DFT results

CuInS3Sn in P21/m, #11 was studied in PBEsol, where its orientationally averaged effective hole mass (harmonic average) equals 0.795 m_e, its modulus of rigidity (Hill average) equals 11.98 GPa, its Young's modulus (Voigt–Reuss–Hill average) equals 33.20 GPa, its isotropic Poisson ratio (VRH) equals 0.385 and its longitudinal sound velocity vl (polycrystalline) equals 3.425 km s⁻¹.

Within HSE06+D3(BJ), Ga3S2SeTe3Tl3 in P1, #1 is found to have an orientationally averaged effective hole mass (harmonic average) of 0.204 m_e.

Hg3Mg2Se3SnTe3 in Cm, #8 was studied in PBEsol (remark: doubtful: two programs disagree under PBEsol), where its orientationally averaged effective hole mass (harmonic average) equals 0.799 m_e.

Ag2InLaO4 in P-3m1, #164 was studied in r2SCAN+D3(BJ)-ATM (remark: doubtful), where its orientationally averaged effective hole mass (harmonic average) equals 2.828 m_e.

Within r2SCAN, K3H2F in I4/mmm is found to have an orientationally averaged effective hole mass (harmonic average) of 1.501 m_e.

As2Ba4Bi2InTl3 in Cm, #8 was studied in r2SCAN, where its orientationally averaged effective hole mass (harmonic average) equals 0.515 m_e, its modulus of rigidity (Hill average) equals 16.32 GPa, its Young's modulus (Voigt–Reuss–Hill average) equals 41.50 GPa, its maximum zone-centre phonon frequency ω_max of the modelled cell equals 138.2 1/cm, its mixing enthalpy with respect to Cm Ba4Tl3InAs4 and Cm Ba4Tl3InBi4 equals 15.98 meV per atom and its isotropic Poisson ratio (VRH) equals 0.271.

HSbSr in R3m, #160 was studied in r2SCAN, where its orientationally averaged effective hole mass (harmonic average) equals 0.249 m_e.

Within r2SCAN+D3(BJ), Br4Hf3N4Ti in Pm, #6 is found to have an orientationally averaged effective hole mass (harmonic average) of 1.114 m_e, a maximum zone-centre phonon frequency ω_max of the modelled cell of 723.3 1/cm and a mixing enthalpy with respect to R-3m TiNBr and R-3m HfNBr of 13.37 meV per atom.

CsKLiInCl6 in P3m1 was studied in r2SCAN, where its orientationally averaged effective hole mass (harmonic average) equals 1.843 m_e.

AgCd2GaS4 in I-42m, #121 was studied in mTASK, where its orientationally averaged effective hole mass (harmonic average) equals 0.884 m_e.

Within PBEsol, HfS4Sr2 in Pbam, #55 is found to have an orientationally averaged effective hole mass (harmonic average) of 0.561 m_e, a modulus of rigidity (Hill average) of 31.24 GPa, a Young's modulus (Voigt–Reuss–Hill average) of 79.31 GPa, an isotropic Poisson ratio (VRH) of 0.269 and a longitudinal sound velocity vl (polycrystalline) of 4.564 km s⁻¹.

Bi2O6ZnZr in R3, #146 was studied in TM (remark: doubtful), where its orientationally averaged effective hole mass (harmonic average) equals 1.464 m_e.